First-principles data

rev-vdW-DF2 run on atomic Ti adsorbed on Al-terminated Al3Ti(110) precovered with 10.7 C per nm², 1.4 nm² cell (remark: the surface itself rearranges; the layer has a lower arrangement that the search missed; may include a further rebuilding of the surface) finished: ΔΦ_ads = -0.15 eV, highest harmonic vibrational frequency of the adsorbate = 321 cm^-1